{"compound": "D019 YAl3", "space_group": "P63/mmc", "method": "r2SCAN", "ρ(300 K) for 8 nm × 8 nm wire (r2SCAN, SOC-corrected where applicable) [μΩ-cm]": 15.8, "r2SCAN Drude scattering time τ of electrons at 300 K, including any SOC correction [fs]": 16.1, "Ziman resistivity ρe-ph at T = 77 K (r²SCAN plus SOC correction, if any) [μΩ-cm]": 1.70, "Drude plasma frequency from r2SCAN, SOC-corrected where applicable [eV]": 4.45, "temperature coefficient of the phonon-limited resistivity at 300 K (r2SCAN, with any spin-orbit correction) [% per K]": 0.392, "r2SCAN electrical resistivity anisotropy ratio (max/min, including any SOC correction)": 2.48}